Simulation summary

According to DFT (PBEsol), the (110) surface plane of antifluorite Na2Se (d_slab = 14.5 Å) has an EA of 2.65 eV.

At the LAK level, the (110) surface of GdVO4 [I41/amd] (10.3 Å film) shows an EA of 4.70 eV.